Compound  Case  Method  Remark  Free energy ΔG of the reaction intermediate referenced to infinitely separated reactants (adduct, 25 °C) [kJ mol⁻¹]  Gibbs free energy of the product complex relative to the separated reactants at 25 °C [kJ mol⁻¹]
aqueous Si(OSiH₃)₂Cl-OSiH₃ + F⁻ reaction (Si–O cleavage, SiO₂ cluster model)  3 further explicit waters, etchant at 1 mol/L, associative path  PBE0-D3(BJ)/SMD//B3LYP-D4  this method missed its lab check  11.5  14.4